DFT (r2SCAN) predicts that tetragonal Hf-Ta-Zn compound Hf2TaZn in P4/mmm, tetragonal has a number of 5d electrons per hafnium atom in filled states of 3.2, a DOS-weighted average of E − EF over occupied Hf 5d states of -1.83 eV, a number of 5d electrons per tantalum atom in filled states of 4.0, a DOS-weighted average of E − EF over occupied Ta 5d states of -1.70 eV, a number of 3d electrons per zinc atom in filled states of 9.9 and a DOS-weighted average of E − EF over occupied Zn 3d states of -7.28 eV.
DFT (r2SCAN) gives SrSnO2 in Pmmn a r2SCAN-calculated gap in the absence of spin-orbit effects of 1.35 eV.
DFT (r2SCAN) predicts that tetragonal Ca-Y-In compound CaY2In9 in P4/mmm, tetragonal has an average Ca Bader charge of 1.28 e, an average Y Bader charge of 1.46 e and an average In Bader charge of -0.47 e.
DFT (r2SCAN) predicts that BiB2O4F in P32 has a first-order pressure coefficient of the electronic gap of 7.2 meV/GPa, a calculated band gap volume deformation potential of -0.69 eV, a calculated V(∂Eg^dir/∂V) of -2.13 eV and a bulk modulus (K) of 95.1 GPa.
hybrid DFT (HSE06) gives orthorhombic B6BrNa2O10Rb in Pnma, orthorhombic a calculated minimum direct band gap of 6.39 eV, a calculated Eg (with SOC) of 6.25 eV and a calculated spin-orbit-corrected direct band-gap energy of 6.25 eV.
DFT (r2SCAN) predicts that tetragonal barium cobalt boride BaCo4B4 in P4_2/n, tetragonal has a formation energy from the elements of -0.10 eV atom⁻¹.
r2SCAN + SOC gives rhombohedral lithium platinum rhodium oxide Li3PtRh3O8 in R-3m, rhombohedral a spin splitting of the valence band of 0.00 meV, a valence-band spin-splitting strength αv of 0.00 eV Å, a conduction-band spin splitting of 0.00 meV and a coefficient α of the linear-in-k spin splitting in the conduction band of 0.00 eV Å.
r2SCAN+rVV10 predicts that FrPaTe3 in Pm-3m has a convex hull distance ΔE_hull of 0.0 meV atom⁻¹, a density ρ of 6.69 g/cm³ and a formation energy per atom including spin-orbit coupling of -1.135 eV atom⁻¹.
DFT (r2SCAN) predicts that hexagonal Ca-Cu-Zn compound CaCu3Zn2 in P6/mmm, hexagonal has a G-modulus of 41.9 GPa, an elastic modulus of 109 GPa, a Poisson's ratio of 0.30, a density ρ of 6.41 g/cm³, a bulk modulus (K) of 89.6 GPa and a Ranganathan–Ostoja-Starzewski anisotropy index of 0.10.
DFT (r2SCAN) gives trigonal titanium vanadium gallium carbide Ti3VGa2C2 in P3m1, trigonal a V-site Vzz of -0.76 ×10²¹ V/m², a V-site field-gradient asymmetry parameter of 0.00, an unsigned quadrupole coupling constant (QCC) of V of 0.950 MHz and a maximum vanadium nuclear quadrupole resonance (NQR) frequency of 0.204 MHz.
DFT (r2SCAN) predicts that hexagonal Mn-Ru compound MnRu5 in P-62m, hexagonal has a Mn–Ru nearest-neighbor distance of 2.64 Å and a minimum Ru–Ru interatomic distance of 2.64 Å.
r2SCAN+rVV10 predicts that triclinic PSScSe3 in P-1, triclinic has a Pugh's ratio B/G of 1.69, a longitudinal wave speed cL of 3.24 km/s, a transverse wave speed cT of 1.86 km/s, an average speed of sound of 2.07 km/s, a θD of 212 K and a minimum lattice thermal conductivity of 0.46 W/m-K.
r2SCAN shifted to the HSE06 gap + SOC gives tetragonal cesium strontium lead bromide Cs2SrPbBr6 in P4/mmm, tetragonal a static refractive index n(0) of 1.90, an electronic contribution to the dielectric constant of 3.61, a refractive index at a wavelength of 589 nm of 2.04, a long-wavelength birefringence of 0.107, an optical birefringence at 589 nm of 0.220 and a lowest photon energy with direct absorption coefficient α_dir ≥ 1 μm⁻¹ of 1.89 eV.
DFT (r2SCAN) predicts that orthorhombic Ca-Y-Sn compound Ca3Y3Sn4 in Amm2, orthorhombic has a DOS at the Fermi level of 0.51 per eV per atom.
DFT (r2SCAN) predicts that cubic ytterbium nickel silicide Yb3Ni6Si2 in Im-3m, cubic has a number of 3p electrons per silicon atom in filled states of 3.0 and a DOS-weighted average of E − EF over occupied Si 3p states of -3.91 eV.
DFT (r2SCAN) predicts that orthorhombic yttrium zinc indium oxide Y4ZnInO in Cmcm, orthorhombic has a formation energy from the elements of -1.16 eV atom⁻¹.